Computed values

An In dopant on a Ge site in GeNi7P2Sb2 in I4/mmm (on 1 of 4 sublattice sites) was studied in r2SCAN, where its electronic DOS in a window of about ±0.4 eV centered on the Fermi energy equals 0.398 states/eV per atom.

Within HSE06, a neutral Rh interstitial in CaMg8Rh4 in C2/m (26-atom cell) is found to have an electronic DOS in a window of about ±0.4 eV centered on the Fermi energy of 0.340 states/eV per atom.

A neutral S interstitial in TaNbMo2S8 in Pmm2 (24-atom cell) was studied in HSE12, where its electronic DOS in a window of about ±0.4 eV centered on the Fermi energy equals 0.099 states/eV per atom.

intermetallic Ba2GaSn6 in Fm-3m was studied in optB88-vdW, where its electronic DOS in a window of about ±0.4 eV centered on the Fermi energy equals 0.500 states/eV per atom.

intermetallic AgCu3 in P4/mmm was studied in HSE12, where its electronic DOS in a window of about ±0.4 eV centered on the Fermi energy equals 0.218 states/eV per atom.

Within r²SCAN+SOC, a Ge dopant on a Sb site in enargite-type Cu3S4Sb (on 1 of 4 sublattice sites) is found to have an electronic DOS in a window of about ±0.4 eV centered on the Fermi energy of 0.292 states/eV per atom.

Within r²SCAN+SOC, an Y dopant on a Ca site (site 1 of 2) in calcium indium gallium nitride Ca2InGaN2 in P4mm (on 1 of 8 sublattice sites) (remark: doubtful) is found to have an electronic DOS in a window of about ±0.4 eV centered on the Fermi energy of 0.100 states/eV per atom.

A neutral Fe vacancy (next to 4 Fe, 7 Ni and 1 Pt) in Fe6PtNi5 in Cmmm (36-atom cell) was studied in optPBE-vdW, where its electronic DOS in a window of about ±0.4 eV centered on the Fermi energy equals 0.880 states/eV per atom, its spin polarization near E_F equals -42.62 %, its M_tot per cell equals 56.01 μ_B and its maximum site-projected spin moment equals 2.815 μ_B.

Y3BiTe2 in C2/m was studied in PBEsol, where its electronic DOS in a window of about ±0.4 eV centered on the Fermi energy equals 0.455 states/eV per atom.

Within r2SCAN, a neutral vacant F site in scandium vanadium fluoride ScVF6 in Fm-3m (32-atom supercell) (remark: doubtful: the run may have ended in a false, metastable or unconverged electronic or spin state) is found to have an electronic DOS in a window of about ±0.4 eV centered on the Fermi energy of 0.239 states/eV per atom and a spin polarization near E_F of 100 %.

A neutral Ge vacancy in SrMg2PtGe in I4mm (25-atom cell) was studied in r²SCAN-L, where its electronic DOS in a window of about ±0.4 eV centered on the Fermi energy equals 0.409 states/eV per atom.

A neutral vacant Ti site in intermetallic TiRhCu in I4mm (27-atom supercell) was studied in PBEsol, where its electronic DOS in a window of about ±0.4 eV centered on the Fermi energy equals 0.610 states/eV per atom.

Within LDA (VWN), O2S3SeTe2Zn8 in Pmm2 is found to have an electronic DOS in a window of about ±0.4 eV centered on the Fermi energy of 0.122 states/eV per atom.

Within PBEsol, intermetallic MnPt8 in I4/mmm is found to have an electronic DOS in a window of about ±0.4 eV centered on the Fermi energy of 1.143 states/eV per atom, a spin polarization near E_F of 23.85 % and a maximum site-projected spin moment of 3.569 μ_B.

A neutral vacant As site (site 2 of 2) in Al4As3N in C2 (48-atom supercell) was studied in r2SCAN, where its electronic DOS in a window of about ±0.4 eV centered on the Fermi energy equals 0.145 states/eV per atom.

Within HSE06, the tantalum tungsten nitride TaW3N4 in Pmm2 is found to have an electronic DOS in a window of about ±0.4 eV centered on the Fermi energy of 0.368 states/eV per atom.

RhCu2Zn5 in C2/m was studied in r²SCAN+D3(BJ)+SOC, where its electronic DOS in a window of about ±0.4 eV centered on the Fermi energy equals 0.272 states/eV per atom.

V3Mo3Sn2 in R32 was studied in HSE06, where its electronic DOS in a window of about ±0.4 eV centered on the Fermi energy equals 0.393 states/eV per atom.

A Sc dopant on a Nb site in L10 IrNb (on 1 of 16 sublattice sites) was studied in HSE06, where its electronic DOS in a window of about ±0.4 eV centered on the Fermi energy equals 0.663 states/eV per atom.

Zn substituting for Ga in RuPdGaAl in Pmmm (1 in 8) was studied in PBEsol, where its electronic DOS in a window of about ±0.4 eV centered on the Fermi energy equals 0.271 states/eV per atom.

Within r²SCAN+SOC, the nickel zirconium germanide Ni2ZrGe2 in P4/nmm is found to have an electronic DOS in a window of about ±0.4 eV centered on the Fermi energy of 0.502 states/eV per atom.

Within r2SCAN, a Cd dopant on a Mg site (14-fold site) in intermetallic Mg3Ag4Al in I4/mmm (on 1 of 15 sublattice sites) is found to have an electronic DOS in a window of about ±0.4 eV centered on the Fermi energy of 0.226 states/eV per atom.

Within rev-vdW-DF2, intermetallic IrSn in P-3m1 is found to have an electronic DOS in a window of about ±0.4 eV centered on the Fermi energy of 0.445 states/eV per atom.

the tin germanide Sn5Ge7 in Cm was studied in HSE06, where its electronic DOS in a window of about ±0.4 eV centered on the Fermi energy equals 0.034 states/eV per atom.

Within PBEsol, a neutral vacant Hf site in intermetallic HfZr in P-6m2 (36-atom simulation cell, +3% equibiaxial strain parallel to (0001)) is found to have an electronic DOS in a window of about ±0.4 eV centered on the Fermi energy of 1.026 states/eV per atom.

Ti2Ga in Cmcm was studied in PBEsol, where its electronic DOS in a window of about ±0.4 eV centered on the Fermi energy equals 1.048 states/eV per atom.

A neutral vacant C site in CN2Ti2V in I4/mmm (30-atom supercell) was studied in r²SCAN+rVV10, where its electronic DOS in a window of about ±0.4 eV centered on the Fermi energy equals 0.427 states/eV per atom.

Within LDA, intermetallic TaNb3Mo4 in P2/m is found to have an electronic DOS in a window of about ±0.4 eV centered on the Fermi energy of 0.685 states/eV per atom.

the titanium nitride Ti6N5 in C2/m was studied in r2SCAN, where its electronic DOS in a window of about ±0.4 eV centered on the Fermi energy equals 0.405 states/eV per atom.

Within LDA, Sb substituting for Ge (next to 2 Ge and 2 Sn) in Sn3Ge5 in P-4m2 (1 in 20) is found to have an electronic DOS in a window of about ±0.4 eV centered on the Fermi energy of 0.133 states/eV per atom.

Within WC, intermetallic Ca2ZnGa4Al3 in P-4m2 is found to have an electronic DOS in a window of about ±0.4 eV centered on the Fermi energy of 0.222 states/eV per atom.

Within r2SCAN, a neutral Au antisite on the Ru site in intermetallic La5Ru2Au in Fmmm (32-atom supercell) is found to have an electronic DOS in a window of about ±0.4 eV centered on the Fermi energy of 0.942 states/eV per atom.